According to r2SCAN+rVV10, an orthorhombic (Pca2_1) Hf0.5Zr0.5O2(001) ferroelectric capacitor with O-terminated RuO2(100) electrodes at zero bias (8 cation planes thick, ordered alloy, rutile RuO2 strained to fit the film, abrupt single-domain model, polarization counted from cubic fluorite, with 1 O added for each outermost cation at its top interface, polarized toward the top interface, planes counted from the interface that the polarization points away from) (remark: not checked against measurements) has an out-of-plane polar cation-anion offset in cation plane 2 of 0.33 Å, an out-of-plane polar cation-anion offset in cation plane 3 of 0.35 Å, an out-of-plane polar cation-anion offset in cation plane 4 of 0.35 Å, an out-of-plane polar cation-anion offset in cation plane 5 of 0.36 Å, an out-of-plane polar cation-anion offset in cation plane 6 of 0.38 Å and an out-of-plane polar cation-anion offset in cation plane 7 of 0.39 Å.
According to r2SCAN+rVV10, a short-circuited Zr(0001)/wurtzite Ga0.67Sc0.33N(0001)/Zr(0001) capacitor (8 cation monolayers, minority cation along zigzag chains, hcp Zr adapted to the film's in-plane lattice, single domain, plane 1 at the interface opposite the head of P) (remark: not checked against measurements; an interface reacted) has an out-of-plane polar cation-anion offset in cation plane 2 of 0.59 Å, an out-of-plane polar cation-anion offset in cation plane 3 of 0.58 Å, an out-of-plane polar cation-anion offset in cation plane 4 of 0.59 Å, an out-of-plane polar cation-anion offset in cation plane 5 of 0.60 Å, an out-of-plane polar cation-anion offset in cation plane 6 of 0.62 Å and an out-of-plane polar cation-anion offset in cation plane 7 of 0.65 Å.
According to r2SCAN+rVV10, a shorted capacitor of polar (Pca21) Hf0.5Zr0.5O2 (001) on Ti-ended TiN(111) and under Ta(110) (8 cation planes thick, ordered alloy, rock-salt TiN and bcc Ta strained to fit the film, abrupt single-domain model, polarization counted from cubic fluorite, polarized toward the top interface, planes counted from the interface that the polarization points away from) (remark: not checked against measurements) has an out-of-plane polar cation-anion offset in cation plane 2 of 0.30 Å, an out-of-plane polar cation-anion offset in cation plane 3 of 0.31 Å, an out-of-plane polar cation-anion offset in cation plane 4 of 0.32 Å, an out-of-plane polar cation-anion offset in cation plane 5 of 0.32 Å, an out-of-plane polar cation-anion offset in cation plane 6 of 0.33 Å and an out-of-plane polar cation-anion offset in cation plane 7 of 0.33 Å.
According to r2SCAN+rVV10, a shorted capacitor of polar (Pca21) ZrO2 (001) between Ir(110) electrodes (8 cation planes thick, fcc Ir strained to fit the film, abrupt single-domain model, polarization counted from cubic fluorite, polarized from bottom to top, with one O moved from the film's outermost layer into the electrode at the top interface, one per 80 Å², neutral cell, planes counted from the interface that the polarization points away from) (remark: not checked against measurements; an electrode reconstructed; the defect may be spread over several sites) has an out-of-plane polar cation-anion offset in cation plane 2 of 0.31 Å, an out-of-plane polar cation-anion offset in cation plane 3 of 0.32 Å, an out-of-plane polar cation-anion offset in cation plane 4 of 0.32 Å, an out-of-plane polar cation-anion offset in cation plane 5 of 0.32 Å, an out-of-plane polar cation-anion offset in cation plane 6 of 0.33 Å and an out-of-plane polar cation-anion offset in cation plane 7 of 0.34 Å.